{"formula": "Cs8Ta6O19", "sg": "I4/m", "xc": "r2SCAN", "principal EFG component Vzz at the Cs site [×10²¹ V/m²]": 14.7, "asymmetry parameter of the electric field gradient at Cs": 0.82, "Cs NQCC (absolute value) [MHz]": 1.22, "highest nuclear quadrupole resonance frequency of cesium [MHz]": 0.243}
{"formula": "Y2FeCoAl4", "sg": "Amm2", "xc": "r2SCAN", "principal EFG component Vzz at the Fe site [×10²¹ V/m²]": -2.36, "asymmetry parameter of the electric field gradient at Fe": 0.15, "principal EFG component Vzz at the Co site [×10²¹ V/m²]": -1.64, "asymmetry parameter of the electric field gradient at Co": 0.84, "Co NQCC (absolute value) [MHz]": 16.6, "highest nuclear quadrupole resonance frequency of cobalt [MHz]": 3.29}
{"formula": "CaYZn2", "sg": "P4/mmm", "xc": "r2SCAN", "principal EFG component Vzz at the Ca site [×10²¹ V/m²]": 1.56, "asymmetry parameter of the electric field gradient at Ca": 0.00, "Ca NQCC (absolute value) [MHz]": 1.54, "highest nuclear quadrupole resonance frequency of calcium [MHz]": 0.330, "principal EFG component Vzz at the Y site [×10²¹ V/m²]": -2.80, "asymmetry parameter of the electric field gradient at Y": 0.00}
{"formula": "KSrAsO4", "sg": "P212121", "xc": "r2SCAN", "principal EFG component Vzz at the K site [×10²¹ V/m²]": 1.34, "asymmetry parameter of the electric field gradient at K": 0.84, "K NQCC (absolute value) [MHz]": 1.96, "highest nuclear quadrupole resonance frequency of potassium [MHz]": 1.09, "principal EFG component Vzz at the Sr site [×10²¹ V/m²]": 3.85, "asymmetry parameter of the electric field gradient at Sr": 0.62}
{"formula": "Mg3Zr2Ti2", "sg": "Cmmm", "xc": "r2SCAN", "principal EFG component Vzz at the Zr site [×10²¹ V/m²]": -2.48, "asymmetry parameter of the electric field gradient at Zr": 0.71, "Zr NQCC (absolute value) [MHz]": 10.5, "highest nuclear quadrupole resonance frequency of zirconium [MHz]": 2.92, "principal EFG component Vzz at the Ti site [×10²¹ V/m²]": 0.60, "asymmetry parameter of the electric field gradient at Ti": 0.47}
{"formula": "IrPdZnAl", "sg": "P4mm", "xc": "r2SCAN", "principal EFG component Vzz at the Pd site [×10²¹ V/m²]": -2.19, "asymmetry parameter of the electric field gradient at Pd": 0.00, "Pd NQCC (absolute value) [MHz]": 35.0, "highest nuclear quadrupole resonance frequency of palladium [MHz]": 10.5, "principal EFG component Vzz at the Zn site [×10²¹ V/m²]": 0.54, "asymmetry parameter of the electric field gradient at Zn": 0.00}
{"formula": "nickel sulfate", "sg": "Pmn21", "xc": "r2SCAN+U", "principal EFG component Vzz at the Ni site [×10²¹ V/m²]": 2.18, "asymmetry parameter of the electric field gradient at Ni": 0.18, "Ni NQCC (absolute value) [MHz]": 8.56, "highest nuclear quadrupole resonance frequency of nickel [MHz]": 4.30, "principal EFG component Vzz at the S site [×10²¹ V/m²]": -3.01, "asymmetry parameter of the electric field gradient at S": 0.06}
{"formula": "Ag4ZnPd3O8", "sg": "C2/m", "xc": "r2SCAN", "principal EFG component Vzz at the Zn site [×10²¹ V/m²]": 3.48, "asymmetry parameter of the electric field gradient at Zn": 0.02, "Zn NQCC (absolute value) [MHz]": 10.3, "highest nuclear quadrupole resonance frequency of zinc [MHz]": 3.08}